r2SCAN meta-GGA run on cubic intermetallic WFe4Al [F-43m] finished: W 5d PDOS at EF (states/eV/W atom) = 0.79, Fe 3d PDOS at EF (states/eV/Fe atom) = 0.57, Al 3p PDOS at EF (states/eV/Al atom) = 0.28
r²SCAN+rVV10 run on monoclinic rubidium manganese antimonide Rb7Mn12Sb12 [C2/m] finished: Mn 3d PDOS at EF (states/eV/Mn atom) = 0.054, Sb 5s PDOS at EF (states/eV/Sb atom) = 0.001, Sb 5p PDOS at EF (states/eV/Sb atom) = 0.086
r2SCAN meta-GGA run on W3MnB3 [Cmcm] finished: W 5d PDOS at EF (states/eV/W atom) = 0.50, Mn 3d PDOS at EF (states/eV/Mn atom) = 0.97, B 2p PDOS at EF (states/eV/B atom) = 0.085
r2SCAN meta-GGA run on orthorhombic In2CdMg3Gd2La [Amm2] finished: La 5d PDOS at EF (states/eV/La atom) = 0.67, La 4f PDOS at EF (states/eV/La atom) = 0.072, Gd 5d PDOS at EF (states/eV/Gd atom) = 0.66, Gd 4f PDOS at EF (states/eV/Gd atom) = 0.028, Cd 4d PDOS at EF (states/eV/Cd atom) = 0.004, In 5s PDOS at EF (states/eV/In atom) = 0.008
r2SCAN meta-GGA run on rhombohedral intermetallic SrMg2Ag9 [R-3m] finished: Sr 4d PDOS at EF (states/eV/Sr atom) = 0.37, Ag 4d PDOS at EF (states/eV/Ag atom) = 0.028
r2SCAN meta-GGA run on tetragonal Hf4SiAs [P4/mcc] finished: Hf 5d PDOS at EF (states/eV/Hf atom) = 0.41, Si 3p PDOS at EF (states/eV/Si atom) = 0.067, As 4s PDOS at EF (states/eV/As atom) = 0.007, As 4p PDOS at EF (states/eV/As atom) = 0.072
r2SCAN meta-GGA run on tetragonal intermetallic La3ZrZn4 [P4/mmm] finished: La 5d PDOS at EF (states/eV/La atom) = 1.38, La 4f PDOS at EF (states/eV/La atom) = 0.16, Zr 4d PDOS at EF (states/eV/Zr atom) = 0.77, Zn 3d PDOS at EF (states/eV/Zn atom) = 0.015
r2SCAN meta-GGA run on tetragonal intermetallic Co3GaAl2 [P4/mmm] finished: Co 3d PDOS at EF (states/eV/Co atom) = 0.28, Ga 4s PDOS at EF (states/eV/Ga atom) = 0.005, Ga 4p PDOS at EF (states/eV/Ga atom) = 0.080, Al 3p PDOS at EF (states/eV/Al atom) = 0.080